When the band of the Si-O stretch of O bonded to Hf and Si (mixed with the Hf-O stretch of O bonded to Hf and Si; one mode per cell) at the reacting site after the step O-HfCl3* + MeOH → O-HfCl2(OMe)* + HCl (earlier: HfCl4 binds at O-H and loses Cl as HCl) on α-cristobalite SiO₂(101) with a single-silanol density of 4.9 nm⁻² (A_cell = 1.6 nm²) is calculated with r²SCAN+rVV10 (remark: not checked against measurements; the product may have lower forms), the surface-normal component of the infrared intensity per cell is 150 km/mol.